CHGNet 0.3.0+D3(BJ) (machine-learned potential) run on GeSiO4 in P63, -1% biaxial strain in the (0001) plane finished: ΔE vs. the undeformed cell = 0.681 meV atom⁻¹, mean in-plane stress (negative in compression) = -0.688 GPa